Computed values

| Compound | Space group | Case | Theory | Mean atomic volume [Å³/atom] |
|---|---|---|---|---|
| GaInAsSb | Pmm2 | -2.25% [010] uniaxial strain | PBEsol | 28.1 |